Calculated properties

- amorphous Mg0.7Ba0.3O1 on GaN: r2SCAN (remark: a learned potential made the glass) insulator density 3.943 g/cm³, insulator's optical permittivity 3.156
- Ga₀.₇Sc₀.₃O₁.₂₉N₀.₁₄/Si heterojunction: r2SCAN (remark: a learned potential made the glass; this method failed its lab check) insulator density 4.632 g/cm³, insulator's optical permittivity 3.853
- B₀.₉Sc₀.₁O₁.₂₉N₀.₁₄/4H-SiC heterojunction: r2SCAN (remark: a learned potential made the glass) insulator density 1.875 g/cm³, insulator's optical permittivity 2.273
- DyN₀.₃₉O₀.₉₁/GaN heterojunction: r2SCAN (remark: a learned potential made the glass) insulator density 8.134 g/cm³, insulator's optical permittivity 4.630
- LaN₀.₁₄O₁.₂₉/1L-MoS₂ heterojunction: r2SCAN (remark: a learned potential made the glass; this method failed its lab check) insulator density 6.147 g/cm³, insulator's optical permittivity 4.568
- GaYO₃/Si heterojunction: r2SCAN (remark: a learned potential made the glass; this method failed its lab check) insulator density 4.961 g/cm³, insulator's optical permittivity 3.523
- Y₀.₉Hf₀.₁O₁.₅₅/SiGe₃ heterojunction: r2SCAN (remark: a learned potential made the glass; this method failed its lab check) insulator density 5.398 g/cm³, insulator's optical permittivity 3.821
- Sn₀.₆Al₀.₄O₁.₈/4H-SiC heterojunction: r2SCAN (remark: a learned potential made the glass) insulator density 5.011 g/cm³, insulator's optical permittivity 3.485
- Be₀.₉Ta₀.₁O₁.₁₅/4H-SiC heterojunction: r2SCAN (remark: a learned potential made the glass) insulator density 3.416 g/cm³, insulator's optical permittivity 2.841
- Ga₀.₆Si₀.₄O₁.₂₄N₀.₃₁/4H-SiC heterojunction: r2SCAN (remark: a learned potential made the glass) insulator density 3.618 g/cm³, insulator's optical permittivity 2.987
- Y₀.₉Hf₀.₁O₁.₅₅/GaN heterojunction: r2SCAN (remark: a learned potential made the glass) insulator density 5.398 g/cm³, insulator's optical permittivity 3.821
- Y₂Zn₂O₅/GaN heterojunction: r2SCAN (remark: a learned potential made the glass) insulator density 5.144 g/cm³, insulator's optical permittivity 3.824